Calculations on monoclinic Mn2Al3Cd9 in C2, monoclinic with PET-OMat-S (machine-learned potential) yield an isotropic aggregate VS of 1.735 km s⁻¹ and a Debye temperature from elastic constants of 215.3 K.
Calculations on tetragonal Rb4Mg4BiAs3 in I4mm, tetragonal with PET-OMat-S (machine-learned potential) yield an isotropic aggregate VS of 1.872 km s⁻¹ and a Debye temperature from elastic constants of 194.9 K.
Calculations on tetragonal Rb4Li4SeSTe2 in I4mm, tetragonal with GGA-PBEsol yield an isotropic aggregate VS of 1.897 km s⁻¹ and a Debye temperature from elastic constants of 206.7 K.
Calculations on orthorhombic FeCo4Pd3Pt2 in Pmmm, orthorhombic with EAM (force field) yield an isotropic aggregate VS of 2.239 km s⁻¹ and a Debye temperature from elastic constants of 318.7 K.
With EAM (force field), we obtain for tetragonal Ta2AgPd3Cu2 in I4/mmm, tetragonal (remark: doubtful: it relaxed to a cell whose proportions differ from the given one's by over 8%) an isotropic aggregate VS of 1.411 km s⁻¹ and a Debye temperature from elastic constants of 190.6 K.
With PET-MAD-S 1.6+D3(BJ) (machine-learned potential), we obtain for monoclinic GaIn4BP6 in Cm, monoclinic an isotropic aggregate VS of 2.809 km s⁻¹ and a Debye temperature from elastic constants of 334.3 K.
Calculations on monoclinic Mo7WN8 in C2/m, monoclinic with PET-OMat-S (machine-learned potential) yield an isotropic aggregate VS of 4.506 km s⁻¹ and a Debye temperature from elastic constants of 689.9 K.
With PET-OMat-S (machine-learned potential), we obtain for monoclinic Cd3ZnTe3Se in Cm, monoclinic an isotropic aggregate VS of 1.697 km s⁻¹ and a Debye temperature from elastic constants of 176.7 K.
Calculations on monoclinic Li2MgZrSe2S2 in P2/m, monoclinic with PET-MAD-S 1.6 (machine-learned potential) yield an isotropic aggregate VS of 2.961 km s⁻¹ and a Debye temperature from elastic constants of 363.9 K.
Calculations on monoclinic W3Si5Ge in C2, monoclinic with GGA-PBEsol yield an isotropic aggregate VS of 3.778 km s⁻¹ and a Debye temperature from elastic constants of 521.9 K.
With EAM (force field), we obtain for Pd2AuCu4 in Cmcm (remark: doubtful: it relaxed to a cell whose proportions differ from the given one's by over 8%) an isotropic aggregate VS of 1.750 km s⁻¹ and a Debye temperature from elastic constants of 246.6 K.
Calculations on LaFeCoAsN in Cmc21 with MACE-MPA-0 (machine-learned potential) yield an isotropic aggregate VS of 2.691 km s⁻¹ and a Debye temperature from elastic constants of 368.5 K.
With MACE-MPA-0 (machine-learned potential), we obtain for orthorhombic Ba2NiPtGe6 in Amm2, orthorhombic an isotropic aggregate VS of 2.214 km s⁻¹ and a Debye temperature from elastic constants of 263.8 K.
With GGA-PBEsol, we obtain for orthorhombic CdZn4S5 in Imm2, orthorhombic an isotropic aggregate VS of 2.621 km s⁻¹ and a Debye temperature from elastic constants of 321.0 K.
With MACE-MPA-0 (machine-learned potential), we obtain for Sc8Se3S3 in C2/m an isotropic aggregate VS of 3.148 km s⁻¹ and a Debye temperature from elastic constants of 379.9 K.
With SevenNet-0 (machine-learned potential), we obtain for Ag2Cu2Pd in Amm2 an isotropic aggregate VS of 1.761 km s⁻¹ and a Debye temperature from elastic constants of 240.2 K.
With GGA-PBEsol, we obtain for AcLaTl2Te4 in P2/m an isotropic aggregate VS of 1.543 km s⁻¹ and a Debye temperature from elastic constants of 153.1 K.
Calculations on Hf2FeCoNi5 in P-1 with MACE-MPA-0 (machine-learned potential) yield an isotropic aggregate VS of 2.590 km s⁻¹ and a Debye temperature from elastic constants of 367.0 K.
Calculations on La4Pd4ZnSn3 in Pm with r2SCAN meta-GGA yield an isotropic aggregate VS of 1.746 km s⁻¹ and a Debye temperature from elastic constants of 203.1 K.
With GGA-PBEsol, we obtain for orthorhombic Ga2Al2PAs3 in Pmm2, orthorhombic an isotropic aggregate VS of 3.196 km s⁻¹ and a Debye temperature from elastic constants of 376.5 K.
With PET-OMat-S (machine-learned potential), we obtain for ZnCu4NiSe8 in R3m an isotropic aggregate VS of 1.198 km s⁻¹ and a Debye temperature from elastic constants of 150.7 K.
Calculations on monoclinic GeN3Br in P21/m, monoclinic with GGA-PBEsol yield an isotropic aggregate VS of 1.505 km s⁻¹ and a Debye temperature from elastic constants of 189.8 K.
Calculations on tetragonal Fe5Co3Pd2 in P4/mmm, tetragonal with GGA-PBEsol yield an isotropic aggregate VS of 3.023 km s⁻¹ and a Debye temperature from elastic constants of 440.8 K.
Calculations on orthorhombic Zr3MoW in Cmcm, orthorhombic with PET-MAD-S 1.6 (machine-learned potential) yield an isotropic aggregate VS of 1.269 km s⁻¹ and a Debye temperature from elastic constants of 158.3 K.
Calculations on orthorhombic CsTlCu2Cl4 in I222, orthorhombic with GGA-PBEsol yield an isotropic aggregate VS of 0.819 km s⁻¹ and a Debye temperature from elastic constants of 88.86 K.
With SevenNet-l3i5 (machine-learned potential), we obtain for orthorhombic SrCaSeS3 in Aem2, orthorhombic an isotropic aggregate VS of 2.542 km s⁻¹ and a Debye temperature from elastic constants of 294.2 K.
With SevenNet-l3i5+D3(BJ) (machine-learned potential), we obtain for tetragonal Sr3CaCu2Sb2 in P-4m2, tetragonal an isotropic aggregate VS of 1.622 km s⁻¹ and a Debye temperature from elastic constants of 179.2 K.
Calculations on Ta2V6Pd in Immm with PET-OMat-S (machine-learned potential) yield an isotropic aggregate VS of 2.205 km s⁻¹ and a Debye temperature from elastic constants of 302.5 K.
With r2SCAN meta-GGA, we obtain for cubic Ba2ZrTaO6 in Fm-3m, cubic an isotropic aggregate VS of 3.574 km s⁻¹ and a Debye temperature from elastic constants of 488.1 K.
Calculations on tetragonal CsRbPdH4 in P-4n2, tetragonal with GGA-PBEsol yield an isotropic aggregate VS of 1.249 km s⁻¹ and a Debye temperature from elastic constants of 149.0 K.
With MACE-MPA-0 (machine-learned potential), we obtain for orthorhombic Ba4Cu2O4IClBr2 in Amm2, orthorhombic an isotropic aggregate VS of 1.821 km s⁻¹ and a Debye temperature from elastic constants of 205.9 K.
With GGA-PBEsol, we obtain for orthorhombic Ta2RuRhGaAl in Amm2, orthorhombic (remark: doubtful: it relaxed to a cell whose proportions differ from the given one's by over 8%) an isotropic aggregate VS of 2.371 km s⁻¹ and a Debye temperature from elastic constants of 322.7 K.